a-SiO₂ (4.1 OH/nm²), reaction O-H* + HfCp(NMe2)3 → O-Hf(C5H5)(NMe2)2* + HNMe2 (HfCp(NMe2)3 = (cyclopentadienyl)tris(dimethylamido)hafnium) at a full inhibitor layer of butanoic acid (bound by nPrCOOH + OH* → C4H7O2* + H2O; 3.4 per nm²), less one molecule per cell,, 1.45 nm² of surface per supercell by ωB97M-V//r2SCAN+rVV10 (remark: not checked against measurements; from a constrained structure, not a true saddle; one patch of a glass that a learned potential made; the slab has a lower form) → apparent activation energy relative to the separated reactants -1.49 eV, transition-state destabilization by the inhibitor (positive if raised), inhibited minus uninhibited surface at their respective best sites 0.22 eV
an isolated pair of neutral H and He atoms, lowest electronic state found, positive if the He end is positive by scalar-relativistic r2SCAN → electric dipole moment at an internuclear distance of 0.25 Å 0.73 D, electric dipole moment at an internuclear distance of 0.3 Å 1.45 D, electric dipole moment at an internuclear distance of 0.35 Å 2.55 D, electric dipole moment at an internuclear distance of 0.4 Å 3.90 D, electric dipole moment at an internuclear distance of 0.45 Å 4.56 D, electric dipole moment at an internuclear distance of 0.5 Å 4.41 D
gas-phase dissociative electron attachment e⁻ + c-C5HF7 → C5HF6 (SMILES F[C]1C(F)=CC(F)(F)C1(F)F) + F⁻, parent molecule: 1,3,3,4,4,5,5-heptafluorocyclopentene by B2GP-PLYP-D3(BJ)//ωB97X-D3(BJ) (remark: not checked against measurements) → thermochemical threshold at 0 K 1.07 eV
α-Si3N4 (P31c), As on N's site, on the 6c site with 3 Si neighbours at a mean 1.73 Å by r²SCAN (remark: may be far off, from a poor partition) → net atomic charge of As from Bader analysis, defect charge state +4 0.74 e, net atomic charge of As from Bader analysis, defect charge state +2 -0.72 e, net atomic charge of As from Bader analysis, defect charge state +1 -1.44 e, net atomic charge of As from Bader analysis, defect charge state 0 -1.90 e, net atomic charge of As from Bader analysis, defect charge state -2 -1.84 e
the gas-phase ion-pair formation e⁻ + B(OiPr)2 → B(OiPr)⁺ + OiPr⁻ + e⁻ by CCSD(T)//ωB97X-D3(BJ) (remark: not checked against measurements) → thermochemical threshold at 0 K 10.47 eV
one Sn atom on suspended single-layer 1H-NbS₂ with two vertically aligned S vacancies, one per face, as adsorbed, periodic sheet model with 46 atoms by rev-vdW-DF2 → work function on the adatom side of the sheet 5.80 eV
bare (110) face of tungsten, reaction [C5H4N]* + HfCp2Me2 → Me* + [C5H4N]Hf(C5H5)2Me* (HfCp2Me2 = bis(cyclopentadienyl)dimethylhafnium) at a full inhibitor layer of pyridine (bound by pyridine → C5H4N* + ½ H2; 4.7 per nm²), less one molecule per cell,, 1.48 nm² of surface per supercell by optB88-vdW//r2SCAN+rVV10 (remark: not checked against measurements) → reaction energy with the products still adsorbed, referenced to the separated reactants 0.19 eV
zinc-blende InAs (F-43m), Sb on As's site, neutral, 1e20 defects/cm³ by PBEsol (partly with r2SCAN force constants) + T-matrix and Boltzmann transport (remark: the same calculation in r2SCAN missed its lab check; the host's gap nearly or wholly closes in this functional) → phonon thermal conductivity at 200 K 26.2 W/m·K, phonon thermal conductivity at 400 K 12.1 W/m·K, phonon thermal conductivity at 600 K 7.52 W/m·K
a-InGaO (In:Ga = 1:2), O atom (bonded to 1 In and 2 Ga; 3.13 Å from the defect) at an O vacancy (charge 0; the missing O was bonded to 1 In and 2 Ga; nearest metals Ga at 1.4 Å, Ga at 2.0 Å, In at 2.1 Å, Ga at 3.4 Å and Ga at 3.4 Å) by LAK on r2SCAN geometries (remark: such values missed their lab check; a learned potential made the glass) → NQCC C_Q for ¹⁷O 5.44 MHz
Si(100)-(2×1), with one Cl on each dimer atom, then modified (Cl replaced by F: 3.4 per nm²), recoil ejection of F from the surface, kick along the outward normal to the F atom, which has 1 F-Si bond to the surface and lies 0.42 Å below the highest atom, 1.18 nm² cell at 0 K, one trajectory after a recoil of 6.889 eV by r2SCAN molecular dynamics → sphere-integrated magnetic moment on the F after 6.74 fs 0.00 μB, sphere-integrated magnetic moment on the F after 14.9 fs 0.00 μB, sphere-integrated magnetic moment on the F after 25.32 fs 0.33 μB, sphere-integrated magnetic moment on the F after 36.3 fs 0.48 μB, sphere-integrated magnetic moment on the F after 52.45 fs 0.57 μB, sphere-integrated magnetic moment on the F after 71.13 fs 0.60 μB
hexagonal niobium disilicide, structure optimized with r2SCAN by GGA-PBEsol → ρ₀λ product along a (constant mean free path approximation) 20.2 ×10⁻¹⁶ Ω m², product of bulk resistivity and electron mean free path for current along c, with constant mean free path 19.4 ×10⁻¹⁶ Ω m², ρλ product (constant mean free path, from the direction-averaged conductivity) 20.0 ×10⁻¹⁶ Ω m²
gaseous Rh(hfac)(CO)2, name: dicarbonyl(hexafluoroacetylacetonato)rhodium by ωB97M-V//ωB97X-D3(BJ) → rhodium 4d content of the orbital vacated by vertical electron removal 81 %, rhodium 5s content of the orbital vacated by vertical electron removal 12 %, hole-orbital RMS radius (vertical ionisation) 1.2 angstrom